DFT results

InGa2NAs2 in Cm, No. 8
functional: HSE06 hybrid DFT
density of states within about 0.2 eV of the Fermi level: 0.020 states/eV per atom

Ge3S4Se2 in P3m1, No. 156
functional: rVV10
bulk modulus: 40 GPa

Ti3V3Al2C4 in P-3m1, No. 164
functional: DFT (PBEsol)
remark: without LO-TO splitting
highest zone-center phonon frequency: 698 cm⁻¹

Mg2PtAuSb2 in P-4m2
functional: PET-OMAD-S (machine-learned potential)
bulk modulus: 81 GPa

Ag3AlGa2O6 in C2/m
functional: DFT (PBEsol)
lattice constant a: 5.111 Å
lattice constant b: 8.852 Å
lattice constant c: 6.379 Å
density: 6.998 g/cm³
mean distance to the nearest neighbour: 1.976 Å
β of the conventional cell: 105.5 °

In2GaAlP3As in Cm, on the lattice of In2GaAlP3Sb
functional: OFR2
calculated smallest direct gap: 0.791 eV

Rb4ZnSb2 in R-3m, No. 166
functional: r2SCAN meta-GGA
formation energy: -0.56 eV per atom

Li2CdI4 in Cmmm
functional: r2SCAN meta-GGA
remark: doubtful
hole mass (harmonic mean over directions): 0.997 m_e

RbLiGeF6 in P312, No. 149, +1.2% shear strain between [0001] and [1-100]
functional: r2SCAN meta-GGA
static dielectric constant: 4.8

Rb3Tl2InO6 in C2/m
functional: r2SCAN meta-GGA
volume: 16.4 Å³ per atom

Mn3Si in P63/mmc, on the lattice of Mn3Ge
functional: DFT (PBEsol)
mean distance to the nearest neighbour: 2.505 Å
mean distance from the Si site to its 12 nearest neighbours: 2.541 Å

MgYAu4 in F-43m, No. 216
functional: DFT (PBEsol)
formation energy: -0.53 eV per atom

ScBiSe3 in P21/m, No. 11
functional: SCAN+rVV10
remark: doubtful: it includes the strain energy of another functional's geometry
formation energy: -1.09 eV per atom

In3NPAs in P3m1, No. 156
functional: DFT (PBEsol)
density of states within about 0.2 eV of the Fermi level: 0.122 states/eV per atom
shear modulus (Hill average): 27.49 GPa
Young's modulus (Hill average): 73.14 GPa
elastic constant C11: 109.0 GPa
elastic constant C12: 51.38 GPa
elastic constant C13: 47.03 GPa

SrCdAg5 in I-4m2
functional: r2SCAN meta-GGA
remark: doubtful
density of states within about 0.2 eV of the Fermi level: 0.387 states/eV per atom

Cu2HgSnS4 in I-42m, No. 121, -2% uniaxial strain along [110]
functional: r2SCAN meta-GGA
remark: without LO-TO splitting
highest zone-center phonon frequency: 347 cm⁻¹

In4N2PAs in R3m, No. 160
functional: r2SCAN meta-GGA
lowest optical phonon at the zone centre (negative if imaginary): 34.30 cm⁻¹

YCuOS in R-3m, No. 166
functional: SevenNet-l3i5 (machine-learned potential)
shear modulus (Hill average): 46.12 GPa
Young's modulus (Hill average): 122.4 GPa
elastic constant C11: 179.8 GPa
elastic constant C12: 96.42 GPa
elastic constant C13: 77.72 GPa
elastic constant C33: 196.6 GPa

CdSn2Se2Te in P3m1, No. 156
functional: DFT (PBEsol)
lowest optical phonon at the zone centre (negative if imaginary): 55.43 cm⁻¹

α-divanadium pentoxide in Pmmn, No. 59, +3% biaxial strain in the (100) plane, other dimensions held
functional: DFT (PBEsol)
static dielectric constant: 17.8
experiment: unstrained V2O5 (Pmmn): static permittivity 13.84

Sr2CaNi3Si6 in C2/m, No. 12
functional: DFT (PBEsol)
density of states within about 0.4 eV of the Fermi level: 0.367 states/eV per atom

MnAlSi in I4mm, No. 107
functional: r2SCAN meta-GGA
shear modulus (Hill average): 153.7 GPa
Young's modulus (Hill average): 362.4 GPa
elastic constant C11: 342.8 GPa
elastic constant C12: 110.2 GPa
elastic constant C13: 120.0 GPa

Sc5AlN6 in P-3m1, No. 164
functional: HSE06 hybrid DFT
calculated band gap: 1.10 eV

Mg3Zn3S2Te3Se in Cm, No. 8, -2% uniaxial strain along [010]
functional: rev-vdW-DF2
calculated band gap: 1.28 eV